Simulation summary

Within r2SCAN, AlTa5 (#65) ([010] axis strained uniaxially by +1.5%) is found to have a maximum first-shell bond length around tantalum of 3.420 Å and a mean lateral strain ε_lat of -0.511 %.
Mn2P (P63/mmc) was studied in PET-OMat-S (machine-learned potential), where its formation energy from the elements equals -0.25 eV per atom.